crystal & symmetry & theory & electron effective mass m* [m_e] \\
\hline
ThSe2Cl2 & C2/m & rVV10 & 0.37 \\